formula; case; functional; remark; log10 of the uptake rate on NH-covered TiN over that on SiO2 (250 °C)
TiN(111), with a full layer of NH in the places of the next N versus amorphous SiO2 with 4.1 OH per nm²; "initial uptake of MoCl5 after the inhibitor (dimethylamino)trimethylsilane (100 Pa; a full layer wherever it stays), precursor at 10 Pa"; transition-state theory on r2SCAN+rVV10 (no better than guessing on published processes); "this method missed its lab check on sticking probabilities; first steps on ideal surfaces, not a film's selectivity; one patch of a glass that a learned potential made; the slab has a lower form; this approach missed its lab check on selectivity"; 16.2